Calculated properties

crystal & symmetry & case & functional & remark & ΔE$_f$ [eV] \\
\hline
Ca$_3$PtZn$_8$ & R$\bar{3}$m & neutral vacancy on the Ca sublattice (V$_{\mathrm{Ca}}$) (20-fold site), 48-site supercell, all Δμ = 0 relative to the elemental phases & r²SCAN+SOC & - & 2.23 \\
GdTlS$_2$ & R$\bar{3}$m & neutral interstitial Cu (Cu$_{\mathrm{i}}$), 28-site supercell, all Δμ = 0 relative to the elemental phases & r²SCAN & - & 1.82 \\
Au$_4$AgCu$_2$ & Pbam & neutral vacancy on the Au sublattice (V$_{\mathrm{Au}}$) (11-fold site), 28-site supercell, all Δμ = 0 relative to the elemental phases & r²SCAN & - & 1.02 \\
K$_2$Pb$_2$Ge$_2$O$_7$ & P$\bar{3}$ & neutral vacancy on the O sublattice (V$_{\mathrm{O}}$) (4-fold site), 26-site supercell, all Δμ = 0 relative to the elemental phases & GGA-PBEsol & - & 3.29 \\
ordered Sc$_{0.375}$In$_{0.375}$Al$_{0.25}$N & P3m1 & neutral vacancy on the In sublattice (V$_{\mathrm{In}}$), 32-site supercell, all Δμ = 0 relative to the elemental phases & MACE-MPA-0 (machine-learned potential) & - & 4.29 \\
CdHg$_2$SeTe$_2$ & I$\bar{4}$m2 & neutral vacancy on the Te sublattice (V$_{\mathrm{Te}}$), 30-site supercell, all Δμ = 0 relative to the elemental phases & GGA-PBEsol & - & 1.69 \\
Au2Zn2In & P4/mbm & neutral In-on-Zn antisite, 30-atom cell, from the pure elements & LDA & doubtful: it includes the strain energy of another functional's geometry & -0.04 \\
NaCl-type NpN & - & neutral vacancy on the Np sublattice (V$_{\mathrm{Np}}$), N-rich case, periodic cell with 32 atoms & GGA-PBEsol & - & 1.33 \\
Hf$_5$ZrRu$_6$ & Cmmm & neutral Zr on the Hf site (Zr$_{\mathrm{Hf}}$) (site 3 of 3), 36-site supercell, all Δμ = 0 relative to the elemental phases & HSE & doubtful: it includes the strain energy of another functional's geometry & 0.26 \\
NaNpCO$_5$ & Pmn2$_1$ & neutral vacancy on the O sublattice (V$_{\mathrm{O}}$) (site 3 of 4), 32-site supercell, all Δμ = 0 relative to the elemental phases & MACE-MPA-0 (machine-learned potential) & - & 4.70 \\
Zr3Nb5C4N4 & P1 & neutral N vacancy (site 1 of 4), 32-atom cell, from the pure elements & r²SCAN+SOC & doubtful: it includes the strain energy of another functional's geometry & 2.67 \\
ordered Hf$_{1.5}$Ti$_{0.5}$Pd & P4mm & neutral vacancy on the Pd sublattice (V$_{\mathrm{Pd}}$) (13-fold site), 24-site supercell, all Δμ = 0 relative to the elemental phases & GGA-PBEsol & - & 2.59 \\
In7P2Sb5 & Cm & neutral P vacancy (site 1 of 2), 42-atom cell, from the pure elements & r²SCAN+rVV10 & doubtful: it includes the strain energy of another functional's geometry & 2.42 \\
Ba4SrB3N6 & Im-3m & neutral Ba vacancy, 28-atom cell, from the pure elements & MACE-MPA-0 (machine-learned potential) & - & 1.64 \\
SrMgInAl2 & Imm2 & neutral Mg-on-Al antisite (8-fold site), 25-atom cell, from the pure elements & r²SCAN & - & 0.16 \\
PdCu$_4$In & F$\bar{4}$3m & neutral Pd on the In site (Pd$_{\mathrm{In}}$), 24-site supercell, all Δμ = 0 relative to the elemental phases & GGA-PBEsol & - & 0.33 \\
MgB$_2$C$_2$ & Pnnm & neutral C self-interstitial (C$_{\mathrm{i}}$), 60-site supercell, all Δμ = 0 relative to the elemental phases & r²SCAN & - & 4.40 \\
Tl$_2$Cu$_2$SnSe$_4$ & Fmm2 & neutral Tl on the Sn site (Tl$_{\mathrm{Sn}}$), 36-site supercell, all Δμ = 0 relative to the elemental phases & MACE-MPA-0 (machine-learned potential) & - & 0.64 \\
SrAcFeO4 & I4mm & neutral H interstitial, 35-atom cell, from the pure elements & GGA-PBEsol & doubtful & 0.58 \\
MgMnVP2O8F2 & P-1 & neutral O vacancy (site 4 of 4), 30-atom cell, from the pure elements & HSE & doubtful: it includes the strain energy of another functional's geometry & 4.47 \\
Ba$_2$CaAu$_3$Sn$_4$ & P$\bar{4}$m2 & neutral interstitial O (O$_{\mathrm{i}}$), 30-site supercell, all Δμ = 0 relative to the elemental phases & WC & doubtful: it includes the strain energy of another functional's geometry & -3.15 \\
WMoPtAl9 & P312 & neutral Al vacancy (site 3 of 4), 36-atom cell, from the pure elements & GGA-PBEsol & - & 1.85 \\
ordered Mg$_{0.375}$Cd$_{0.625}$S & R3m & neutral vacancy on the Mg sublattice (V$_{\mathrm{Mg}}$) (site 2 of 3), 48-site supercell, all Δμ = 0 relative to the elemental phases & PET-OMat-S+D3(BJ) (machine-learned potential) & - & 5.65 \\
ordered Mg$_{0.8}$Cd$_{0.2}$Te & R3m & neutral vacancy on the Te sublattice (V$_{\mathrm{Te}}$) (site 1 of 5), 30-site supercell, all Δμ = 0 relative to the elemental phases & PET-MAD-S 1.6 (machine-learned potential) & - & 3.78 \\